DFT results

In4PAs2Sb (No. 160) was studied in GGA-PBEsol, where its bulk modulus B0 equals 53 GPa. Within GGA-PBEsol, ZrVGe (No. 129) is found to have a mean density of states in a window of roughly ±0.4 eV centred on EF of 0.503 states/eV per atom and a maximum phonon frequency at Γ (simulation cell) of 314.7 cm^-1. Hg4CdS3Se2 (No. 107) was studied in MS0, where its mean density of states in a window of roughly ±0.2 eV centred on EF equals 0.382 states/eV per atom. Within BLYP+U, K2MgGeO4 (No. 82) is found to have a calculated bandgap energy of 3.36 eV. Cs2ZnF5 (No. 123) was studied in MS-B86bl, where its mean atomic volume equals 23.6 Å³ per atom. Ir4Cu3 (No. 146) was studied in GGA-PBEsol, where its mean density of states in a window of roughly ±0.2 eV centred on EF equals 0.966 states/eV per atom. Within r²SCAN, rhombohedral perovskite LaGaO3 is found to have a lattice parameter a of 5.531 Å, a unit cell dimension c of 13.35 Å, a D_calc of 7.229 g/cc, a mean nearest-neighbour distance of 2.066 Å and a mean bond length at the Ga site for 6-fold coordination of 1.975 Å. Experimentally, it has a = 5.579, c = 13.54 Å (high-temperature, LaAlO3 type, high-temperature phase, hexagonal axes). Experimentally, LaGaO3 (perovskite, Pnma) has a density of 7.208 g/cm³ (from unit-cell volume). ScZrMn4 (No. 216) was studied in SevenNet-l3i5 (machine-learned potential), where its bulk modulus B0 equals 172 GPa.